DFT results

monoclinic Cs₂NbBr₆ (cesium niobium bromide) in C2/m, #12 by PBEsol => average volume per atom 33.4 Å³ per atom
orthorhombic ZrCoSi (zirconium cobalt silicide) in Pnma, #62 by HSE06 => average volume per atom 14.5 Å³ per atom
monoclinic Y₃Ga₃In₂N₈ (yttrium gallium indium nitride) in P2/m, #10 by PBEsol => average volume per atom 12.5 Å³ per atom
Ga3Al2P4Sb in Cm by GFN1-xTB (tight binding) => average volume per atom 22.8 Å³ per atom
orthorhombic Ag-Au-Pb compound AgAu₂Pb in Cmc2₁, #36 by PBEsol => average volume per atom 20.0 Å³ per atom
rhombohedral BaZn₂Si (barium zinc silicide) in R3m, #160 by PBEsol => average volume per atom 22.9 Å³ per atom
rhombohedral Pb₄Sn₃Se₇ (lead tin selenide) in R3m, #160 by r2SCAN => average volume per atom 28.5 Å³ per atom
monoclinic HfRu₃N₄ (hafnium ruthenium nitride) in C2/m, #12 by r2SCAN => average volume per atom 10.3 Å³ per atom